Simulation summary

When Sn substituting for As in Co4AsSb3 (Pmm2) (1 in 4) is calculated with GGA-PBEsol, the ΔE_sub is 0.09 eV. When Ti at the Ga position (TiGa) (site 3 of 6) in AlGa6P3As4 (Cm) (1 in 18) is calculated with AM05 (remark: doubtful: it includes the strain energy of another functional's geometry), the ΔE_sub is 0.83 eV. When N at the O position (NO) (site 1 of 3) in Ag3ScAs2O8 (C2/m) (1 in 16) is calculated with MACE-MPA-0 (machine-learned potential), the ΔE_sub is 4.12 eV. We ran LDA on Bi at the Se position (BiSe) (site 4 of 4) in ordered In0.5Ga0.5Se (P3m1) (1 in 16) (remark: doubtful: it includes the strain energy of another functional's geometry) and found that its ΔE_sub is 1.94 eV. When Cd substituting for Ga (6-fold site) in Ga2GeO5 (Pnnm) (1 in 8) is calculated with PBEsol+D3(BJ) (remark: doubtful: it includes the strain energy of another functional's geometry), the ΔE_sub is 4.01 eV. When La substituting for Sr in SrPd2Ga5 (Immm) (1 in 4) is calculated with PET-MAD-S 1.6 (machine-learned potential), the ΔE_sub is -0.66 eV. When W at the Zr position (WZr) in ZrS (P4/nmm) (1 in 16) is calculated with MS0 (remark: doubtful: it includes the strain energy of another functional's geometry), the ΔE_sub is 3.45 eV. When Ni substituting for Nb in D022 NbAl3 (I4/mmm) (1 in 9) is calculated with r²SCAN, the ΔE_sub is 1.89 eV. When Mn substituting for Cu in Cu2HgSnTe4 (I-42m) (1 in 8) is calculated with GGA-PBEsol, the ΔE_sub is 0.56 eV. When B at the Ga position (BGa) in zincblende GaN (1 in 16) is calculated with LDA (remark: doubtful: it includes the strain energy of another functional's geometry), the ΔE_sub is 0.05 eV. When As at the Al position (AsAl) (12-fold site) in ε-Al8Fe5 (1 in 16) is calculated with MACE-MPA-0 (machine-learned potential), the ΔE_sub is 0.99 eV. When Al at the Co position (AlCo) in SnCoCuS4 (Imma) (1 in 4) is calculated with BEEF-vdW (remark: doubtful: it includes the strain energy of another functional's geometry), the ΔE_sub is -1.97 eV.